L1₂-ordered Pt<sub>3</sub>Ag(311) surface, 3.6-Å-thick slab
functional: HSEsol
calculated bandgap energy: 0.00 eV

zinc metagermanate (ZnGeO<sub>3</sub>) [Pnma, #62], Ge-site Pb, sublattice concentration 1/8
functional: PET-OMAD-S+D3(BJ) (machine-learned potential)
substitution energy: 3.54 eV

Li2TlCl3 [P-4m2]
functional: HISS
elastic stiffness constant C<sub>33</sub>: 38.44 GPa
elastic stiffness constant C<sub>44</sub>: 11.75 GPa
polycrystalline Poisson's ratio ν (Hill average): 0.331
isotropic aggregate V<sub>P</sub>: 3.206 km s⁻¹
transverse wave speed c<sub>T</sub> in a polycrystalline solid: 1.610 km s⁻¹
Debye temperature from elastic wave velocities: 188.8 K

Ca2YGa6 [P6/mmm]
functional: DFT-LDA
V/N: 19.9 Å³ per atom

CaMn7O12 [Im-3]
functional: HSE06 hybrid DFT
remark: not the ground state
largest local magnetic moment (spin contribution): 3.607 μ_B

MgHf<sub>2</sub>C(11-20) surface [R3m, #160], 6.5-Å-thick slab
functional: HSE06 hybrid DFT
calculated bandgap energy: 0.00 eV

SrMnP [P4/nmm], neutral P-on-Mn antisite, 24-atom cell, from the pure elements
functional: HSE06 hybrid DFT
remark: doubtful: it includes the strain energy of another functional's geometry
defect formation energy: -0.24 eV

Ca<sub>2</sub>Y<sub>3</sub>S<sub>6</sub> [C2/m, #12], neutral interstitial Xe atom, 33 atoms per supercell
functional: r2SCAN meta-GGA
greatest distance moved by any host atom: 0.243 Å

ordered TiNi<sub>6</sub>Al<sub>0.5</sub>Ga<sub>0.5</sub> [I4/mmm, #139]
functional: AM05
average DOS within approximately ±0.4 eV of the Fermi level: 0.817 states/eV per atom

ordered In<sub>0.5</sub>Ga<sub>0.5</sub>Sb [R3m, #160], In-site Ge (site 2 of 2), sublattice concentration 1/8
functional: r2SCAN meta-GGA
substitution energy: 1.16 eV

Fe<sub>2</sub>NiSn<sub>3</sub> [Cmmm, #65]
functional: HSE06 hybrid DFT
remark: doubtful: the cell isn't fully relaxed
average DOS within approximately ±0.4 eV of the Fermi level: 0.361 states/eV per atom
spin polarization near the Fermi level: -4.72 %
largest local magnetic moment (spin contribution): 2.966 μ_B

Mo<sub>2</sub>IrRh<sub>5</sub> [Amm2, #38], neutral Rh on the Ir site, 32-site supercell, all Δμ = 0 relative to the elemental phases
functional: r2SCAN+SOC
remark: doubtful: it includes the strain energy of another functional's geometry
defect formation energy: 0.18 eV

FeRh<sub>2</sub>In [Fm-3m, #225], Rh-site Cu, sublattice concentration 1/16
functional: DFT (PBEsol)
average DOS within approximately ±0.4 eV of the Fermi level: 0.970 states/eV per atom
spin polarization near the Fermi level: -69.00 %
net μ<sub>spin</sub> per cell: 32.5 μ_B
largest local magnetic moment (spin contribution): 3.253 μ_B

Zr<sub>5</sub>TaZn<sub>4</sub>(110) surface [P4/mmm, #123], 9.4-Å-thick slab
functional: r2SCAN meta-GGA
E<sub>vac</sub> − E<sub>F</sub>: 4.02 eV

La<sub>2</sub>Y<sub>2</sub>Sc<sub>2</sub>O<sub>9</sub> [Cm, #8], neutral O vacancy (site 6 of 9), 30-site supercell, all Δμ = 0 relative to the elemental phases
functional: r2SCAN meta-GGA
defect formation energy: 6.53 eV

ZrSn<sub>3</sub>S<sub>8</sub> [P3m1, #156]
functional: HSE06+D3(BJ)
calculated widest band gap in the vicinity of the Fermi level: 1.897 eV
calculated energy separation between the highest filled and lowest empty states: 1.897 eV

RuCo<sub>2</sub>Al<sub>3</sub> [P4/mmm, #123], neutral Co vacancy, 24 atoms per supercell
functional: DFT (PBEsol)
average DOS within approximately ±0.4 eV of the Fermi level: 0.551 states/eV per atom

Rh<sub>4</sub>Zn<sub>3</sub>Sb [I4/mmm, #139], neutral Zn on the Sb site, 32-site supercell, all Δμ = 0 relative to the elemental phases
functional: optB88-vdW
remark: doubtful: it includes the strain energy of another functional's geometry
defect formation energy: -0.32 eV

Sr2Ga3 [Fdd2], (100) surface, 13.0 Å film
functional: HSE06 hybrid DFT
calculated bandgap energy: 0.00 eV

full-Heusler TiRu<sub>2</sub>Si
functional: r2SCAN+SOC
V/N: 13.2 Å³ per atom

CaAg<sub>2</sub>AlS<sub>4</sub> [I-42m, #121], neutral Al vacancy, 32-site supercell, all Δμ = 0 relative to the elemental phases
functional: PET-OMAD-S (machine-learned potential)
defect formation energy: 4.92 eV

ScTiSi [P4/nmm, #129]
functional: vdW-DF-cx
V/N: 17.8 Å³ per atom

BaAuSbTe<sub>3</sub> [P2<sub>1</sub>/m, #11], neutral Ba vacancy, 24 atoms per supercell
functional: r2SCAN meta-GGA
mean outward displacement of first-shell atoms from the defect site: -0.067 Å
greatest distance moved by any host atom: 0.947 Å

PtSSe [C2/m, #12], 2D form, 1-layer
functional: HSE12
electron affinity (EA): 4.19 eV

SnTeS<sub>4</sub> [P2/m, #10], 2D form, 1-layer
functional: optPBE-vdW
electron affinity (EA): 5.29 eV

Ti<sub>2</sub>Sn<sub>3</sub>SSe<sub>9</sub> [Cm, #8], 2D form, 1-layer
functional: DFT-LDA
average DOS within approximately ±0.2 eV of the Fermi level: 0.200 states/eV per atom

NbW(010) surface [Amm2, #38], 11.2-Å-thick slab
functional: HSE12s
E<sub>vac</sub> − E<sub>F</sub>: 3.73 eV

Cd2Hg2ZnSe2S3 [Cm]
functional: DFT (PBEsol)
E<sub>form</sub>: -0.45 eV per atom

Cd<sub>2</sub>ZnSe<sub>3</sub>(10-10) surface [P31m, #157], 12.6-Å-thick slab
functional: r2SCAN meta-GGA
mean nearest-neighbor separation: 2.502 Å
geometric slab thickness excluding atomic radii: 11.11 Å
shortest interatomic distance: 2.375 Å

ScGeBiTe4 [R3m], sheet, 1 layer
functional: vdW-DF2
calculated bandgap energy: 0.95 eV

MgY<sub>2</sub>Pd<sub>3</sub>Al<sub>4</sub> [P-4m2, #115]
functional: LAK
average DOS within approximately ±0.4 eV of the Fermi level: 0.539 states/eV per atom

Sr<sub>2</sub>FeRuO<sub>6</sub> [Fm-3m, #225]
functional: DFT-LDA
remark: doubtful: it includes the strain energy of another functional's geometry
SrFeO<sub>3</sub>–SrRuO<sub>3</sub> mixing energy (Pm-3m endmembers as reference): 26.28 meV per atom